Crystal; Symmetry; Case; Theory; Remark; CBM depth below vacuum [eV]
Sr2NdSbO6; P21/c; (001) surface, ending in 2 O over NdSb, from the bulk band edges; r2SCAN; 4f levels left out; 1.13
ScVPt2Sn2; Pmn21; (010) surface, ending in VPtSn over Pt, from the bulk band edges; HSE06; -; 4.29
tetragonal Y2MoO6; P42/mnm; (100)-oriented surface, O termination above 2 O, from the bulk band edges; HSE06; -; 5.00
monoclinic CsMgCl3·6H2O; C2/c; (001)-oriented surface, a half-occupied layer of CsCl2 termination above H, from the bulk band edges; HSE06; -; 1.39
triclinic C6H4AgN5; P-1; (021)-oriented surface, 2 H (out of AgCNH2) termination above C2N (out of C3N2H), a half-occupied layer of N, a half-occupied layer of C, a half-occupied layer of N, CNH (out of C3N2H), AgCN (out of AgCNH2) and H, from the bulk band edges; HSE06; -; 2.15
orthorhombic SrSnO3 (strontium stannate); Imma; (101)-oriented surface, Sr2O2 termination above O, from the bulk band edges; HSE06; -; 1.70
triclinic NbS2F2; P-1; (10-2)-oriented surface, a half-occupied layer of S termination above a half-occupied layer of S and F, from the bulk band edges; HSE06; -; 3.59
TlMnAs3S6; P31c; (11-20) surface, ending in S over As (out of AsS) and S, from the bulk band edges; r2SCAN; -; 4.43
CaSeO3; P21/c; (100) surface, ending in O over Se, from the bulk band edges; r2SCAN; -; 1.34
monoclinic GaAlSe3; Cc; (010)-oriented surface, AlSe2 termination above Ga2Se2, from the bulk band edges; HSE06; -; 3.52
orthorhombic LaSi2P6; Cmc21; (010)-oriented surface, 3 P termination above LaP3, from the bulk band edges; r2SCAN; -; 4.00
tetragonal ordered Hf0.75Zr0.25O2; I-42m; (112)-oriented surface, 2 O termination above 2 O and Hf3Zr, from the bulk band edges; r2SCAN; -; 2.52